Computed values

PBEsol run on Cu2InGaO4 in P-3m1, -1.2% biaxial strain in the (0001) plane finished: calculated Eg^dir = 1.003 eV
r2SCANh run on tetragonal PbTiO3 in P4mm, +1.5% biaxial strain in the (001) plane finished: calculated Eg^dir = 3.019 eV
HSE06@PBE run on CaCd3Zn2S6 in P3m1 finished: calculated Eg^dir = 2.449 eV
PBEsol run on KScSn2O6 in Amm2, at 4 GPa finished: calculated Eg^dir = 2.585 eV